DFT results

fluorinated monoclinic HfO2(-111) surface (18.3 F/nm²), surface Hf atom (bonded to 4 O and 4 F; 2.7 Å below the adsorbate-free surface's top heavy atom; one of 3 alike) beside intact adsorbed aniline, adsorption density 0.76 nm⁻²
functional: r²SCAN ΔSCF on r²SCAN+rVV10 geometries
remark: its lab check passed, but had no case like this; the surface is metastable, as it has a lower form; its calibration, in a metal, may not carry over; a bond of the surface opens; less sure for a transition metal in a compound
core-level Hf 4f7/2 binding energy (from the vacuum level of the adsorbate-free surface, calibrated to one measured line): 24.66 eV